First-principles data

1. La-doped antipolar orthorhombic Pbca HfO₂ with 6.25% La on the cation sites and 1.56% charge-compensating O vacancies on the O sites, epitaxially strained to the (111) plane of the polar phase at -3% biaxial strain, in its own lowest-energy orientation, single Hf₃₀La₂O₆₃ SQS: r2SCAN+rVV10 effective coordination number around La 6.4, mean interatomic distance from La to its bonded neighbors 2.352 angstrom, effective coordination number around Hf 6.7, mean interatomic distance from Hf to its bonded neighbors 2.110 angstrom, effective coordination number around O 3.3, mean interatomic distance from O to its bonded neighbors 2.114 angstrom